Computed values

* Rh in Fm$\bar{3}$m, No. 225, 10-atom triangular rhodium adislands on the (111) face, non-reconstructed, each a single atomic layer continuing the substrate stacking, 6×6 surface unit cell, one A-step terminated (square microfacets), one B-step terminated (triangular microfacets): RPBE on rescaled PBEsol geometries (remark: not checked against measurements; includes the corners and the periodic images) island energy difference ΔE (A-type minus B-type steps) 506 meV, excess energy of the island bounded by A steps over that bounded by B steps, per atomic spacing of total edge length 37.7 meV